1. H-saturated Si(100)-(2×1) dimer surface, one H per dimer atom, reaction Si-H* + CoCp2 → Si-Co(C5H5)* + CpH (ligand exchange on a hydrogen-ended surface), in-plane supercell area 1.18 nm²: r2SCAN+rVV10 ΔZPE‡ (transition state minus adsorbed state) -0.05 eV, zero-point correction to ETS, with the separated reactants as the zero of energy -0.04 eV, change in the pre-reaction adsorption energy on including ZPE 0.01 eV